1. Mg2O3H3Cl (Pmn21): r2SCAN+rVV10 E_form -1.97 eV per atom; vs experimental value: (Mg(OH)2)3MgCl2 (phase not stated): formation enthalpy -3462.2 kJ/mol (298 K)
2. Au3CsTe2 (P-3m1): HSEsol E_form -0.41 eV per atom
3. RhLaSi3 (I4mm): DFT (r2SCAN) E_form -0.86 eV per atom
4. MgYSi (Pnma): DFT (r2SCAN) E_form -0.59 eV per atom
5. Zr2CuNa2S5 (R3m): r2SCAN+rVV10 E_form -1.46 eV per atom
6. Rh4CaP3 (P4/mmm): DFT (r2SCAN) E_form -1.00 eV per atom
7. TlRbCs6O4 (P3m1): r2SCAN+rVV10 E_form -1.17 eV per atom
8. KRuO3 (R-3): r2SCAN+rVV10 E_form -1.37 eV per atom
9. Na2CdS2 (P21/c): r2SCAN+rVV10 E_form -1.05 eV per atom
10. RuBa2H6 (Fm-3m): DFT-PBE E_form -0.55 eV per atom
11. Lu3O4F (Cc): DFT (r2SCAN) E_form -3.86 eV per atom
12. K3Fe4S6 (Fmm2): DFT (r2SCAN) E_form -0.94 eV per atom
13. Ag4KBr5 (I-4): DFT (r2SCAN) E_form -0.71 eV per atom
14. AgMgCa2 (Fm-3m): DFT (r2SCAN) E_form -0.12 eV per atom
15. RhTe6Cl3 (R-3c): r2SCAN+rVV10 E_form -0.45 eV per atom
16. VNiO3 (P-1): DFT (r2SCAN) E_form -2.05 eV per atom